Calculated properties

DyTiSi (space group P4/nmm); DFT (r2SCAN); plasma frequency 2.45 eV; rms Fermi velocity 3.43 ×10⁵ m/s; resistivity times mean free path 29.4 ×10⁻¹⁶ Ω m²; lowest plasma frequency 0.47 eV; highest plasma frequency 2.99 eV; resistivity times mean free path along best axis 20.1 ×10⁻¹⁶ Ω m²
Rh5Pt (space group Cmmm); DFT (r2SCAN); shear modulus 150 GPa; Young's modulus 381 GPa; Poisson ratio 0.27; density 14.1 g/cm³; hydrostatic bulk modulus 281 GPa; universal anisotropy index 0.25
Bi3 Cl4 Eu1 O4 (space group Pmm2); r²SCAN+rVV10; sizes of spin moments (with spin-orbit coupling, Eu) 5.99 μB; net spin moment (with spin-orbit coupling) 5.98 μB per formula unit
B2 Hf2 Zn1 (space group Cmmm); DFT (r2SCAN); mean interband ε2 from 800 to 2500 nm 17
Pt6 Ru1 Zn1 (space group P4/mmm); hybrid DFT (HSE06); calculated band gap 0.0 eV
C₂₄H₂₃BrO₃ (space group P1); r²SCAN+rVV10 shifted to the HSE06 gap; onset of direct absorption at 1 per μm 3.79 eV; calculated onset above band gap 0.16 eV; onset of direct absorption at 10 per μm 4.16 eV; direct absorption at 589 nm 0.00 per μm; efficiency of an ideal solar cell 0.5 μm thick by direct absorption 0.2 %
Cu3 O4 (space group Ibam); DFT (r2SCAN); formation energy -0.6 eV per atom
Al1 Te2 Y6 (space group P6̄2m); r²SCAN+rVV10; mean Bader basin volume (Y) 21.7 Å³; mean Bader basin volume (Al) 38.4 Å³; mean Bader basin volume (Te) 40.8 Å³
Hf1 O6 Pb2 (space group P4₂/mnm); DFT (r2SCAN); volume 14 Å³ per atom
Cs2 F6 K1 Mg1 (space group Fm3̄m); DFT (r2SCAN); formation energy -2.9 eV per atom
As3 Cu1 Pt4 Sr2 (space group P4̄m2); DFT (r2SCAN); nearest neighbours (Pt–As) 2.47 Å; nearest neighbours (Pt–Cu) 2.51 Å; nearest neighbours (Sr–Cu) 3.28 Å
Ac2 Mg1 Mo1 O6 (space group P1̄); hybrid DFT (HSE06); calculated band gap 1.7 eV
Ga1 Pd1 Y2 (space group Amm2); DFT (r2SCAN); formation energy -0.8 eV per atom
Ag1 O6 Ru1 Sr2 (space group R3); DFT (r2SCAN); magnetic moment 0.1 μB per atom
CaPd3F9 (space group Cc); DFT (r2SCAN); hole mass (at 22° from the normal to the ab plane) 11 m_e; hole mass (along b) 17 m_e; hole mass (along [10−1]) 33 m_e
BiMnPa2O8 (space group I-4); DFT (r2SCAN); effective density of valence states at 300 K 4.7e+19 per cm³; distance to the next valence band of its spin 0.11 eV; distance to the valence top of the other spin 0.59 eV